When C14H14I2N2O2Pt [P21/c] is calculated with r²SCAN+rVV10, the energy of formation is -0.2 eV/atom.

We ran DFT-r2SCAN on UMn3Na4S8 [R-3m] and found that its energy of formation is -1.3 eV/atom.

We ran r²SCAN+rVV10 on Cs3Pb2Cl9 [P-3m1] and found that its energy of formation is -1.7 eV/atom.

We ran DFT-r2SCAN on Pt4VNb [Pmmm] and found that its energy of formation is -0.7 eV/atom.